DFT results

a-InGaZnO<sub>4</sub> with OH coverage of 6.9 nm⁻², surface In atom (bonded to 4 O, and to I of the adsorbate; 0.7 Å below the adsorbate-free surface's top heavy atom) beside reacted SiH2I2 (split into SiH2 (on O), I (on Zn) and I (on In)), 0.86 nm⁻² coverage by HSE06 ΔSCF on r2SCAN+rVV10 geometries (remark: its lab check passed, but had no case like this; one small patch, and a learned potential made the glass; the surface is metastable, as it has a lower form; other products may be lower) => ΔBE(In 3d5/2) vs. the substrate peak 0.76 eV
bare InP(110), surface In atom (bonded to 3 P, and to O of the adsorbate; 0.5 Å below the adsorbate-free surface's top heavy atom; one of 2 alike) beside the adsorbed product of the step MoO2Cl2 → MoO2Cl* + Cl*, coverage 0.68 per nm² by PBEsol ΔSCF on r2SCAN+rVV10 geometries (remark: its lab check passed, but had no case like this; the product may have lower forms) => ΔBE(In 3d5/2) vs. the substrate peak 0.04 eV